Crystal; Space group; Functional; Remark; Energy of mixing ΔE_mix (reference states: Ba5Se4Te and Ba5S4Te, both in space group Immm) [meV per atom]
Ba5Se2S2Te; Immm, #71; LDA; doubtful: it includes the strain energy of another functional's geometry; 8.998